According to r2SCAN+rVV10, the band of the Si-N stretch of NH2 bonded to Hf and Si (one mode per cell) at the reacting site before the step N-Hf(NH2)(NMe2)2* + NH3 → N-Hf(NH2)2(NMe2)* + HNMe2 (earlier: Hf(NMe2)4 binds at N-H and loses NMe2 as HNMe2, then NH3 replaces the grafted group's NMe2 with NH2, releasing HNMe2) on β-Si3N4(0001) with 6.0 NH2 and 6.0 NH per nm² (1.5 nm² cell) has an average length of the bonds undergoing the stretching vibration of 1.758 angstrom and a longitudinal interatomic force constant (Cartesian IFC) of the bond of 17.0 eV/Å².
According to rev-vdW-DF2, the band of the O-H stretch of OH bonded to Ga (mixed with the O-H stretch of OH bonded to In and Zr; one mode per cell) at the reacting site after the step O-ZrCl3* + H2O → O-ZrCl2(OH)* + HCl (earlier: ZrCl4 binds at O-H and loses Cl as HCl) on InGaZnO4 (amorphous, surface OH: 6.9 nm⁻²) (1.2 nm² surface cell) (remark: one small patch, and a learned potential made the glass; other bonds also changed, which the equation doesn't show; the product may have lower forms) has an average length of the bonds undergoing the stretching vibration of 0.972 angstrom.
According to r2SCAN+rVV10, the band of the O-H stretch of hydrogen-bonded OH bonded to two Hf (the highest in wavenumber of 3 such; one mode per cell) at the reacting site after the step O-H* + TiCl4 → O-TiCl3* + HCl on hydroxylated m-HfO2(-111) with 2.3 terminal and 2.3 bridging OH groups per nm² (1.3 nm² surface cell) (remark: the product may have lower forms) has an average length of the bonds undergoing the stretching vibration of 0.973 angstrom, a longitudinal interatomic force constant (Cartesian IFC) of the bond of 44.1 eV/Å² and a dHB(H···O) of 2.00 angstrom.
At the rev-vdW-DF2 level, the band of the O-C stretch of CH2 bonded to C and O (mixed with the C-C stretch of CH3 bonded to C; the 3rd highest in wavenumber of 3 such; one mode per cell) at the reacting site after the step O-H* + Hf(OEt)4 → O-Hf(OEt)3* + EtOH on OH-terminated α-cristobalite SiO2(101) with 4.9 single Si-OH groups per nm² (1.6 nm² surface cell) (remark: the product may have lower forms) shows an average length of the bonds undergoing the stretching vibration of 1.428 angstrom.